TlIn3I3Br (space group Pm, monoclinic); r2SCAN+rVV10; density ρ 5.90 g cm⁻³; energy relative to competing phases 12 meV per atom; cohesion energy 2.64 eV/atom
Ca3Tl5Sb (space group P6_3/mcm, hexagonal); DFT (r2SCAN); magnetic moment per atom 0.0 Bohr magnetons per atom
YRu2Ge2 (space group I4/mmm, tetragonal); r2SCAN, for the best-conducting or the mean polarisation; lowest plasmon energy for the electric field along the most conductive direction or averaged over directions 17.81 eV
BeIn2Te4 (space group I-4, tetragonal); r2SCAN+rVV10; magnetic moment per atom 0.0 Bohr magnetons per atom
Li2NiSn2 (space group I4_1/amd, tetragonal); DFT (r2SCAN); width of the energy window where the principal components of Re ε differ in sign 0.00 eV; chroma √(a*² + b*²) 6; CIELAB lightness 70; CIELAB a* -3; b* component in CIE L*a*b* color space -5; plasma energy (minimum over polarisation directions) 4.72 eV
TiWB2O8 (space group I-4, tetragonal); hybrid DFT (HSE06); calculated band gap 3.4 eV
Ti3ZnN (space group Pm-3m, cubic); DFT-PBEsol; formation enthalpy -1.0 eV/atom
NaSrAu4 (space group Imm2, orthorhombic); linear response in PBEsol; λ_e-ph 0.26
Ba3Nb10O20 (space group P2/m, monoclinic); r2SCAN, for the best-conducting or the mean polarisation (remark: above a zero of ε1 at 1.02 eV that is too damped to count); lowest plasmon energy for the electric field along the most conductive direction or averaged over directions 13.18 eV
Be3WN4 (space group P-43m, cubic); DFT (r2SCAN); magnetic moment per atom 0.0 Bohr magnetons per atom
cadmium cyanamide (space group R-3m, rhombohedral); hybrid DFT (HSE06); calculated band gap 3.6 eV
CuSiB6 (space group Cmce, orthorhombic); DFT (r2SCAN); mean atomic volume 9 A^3/atom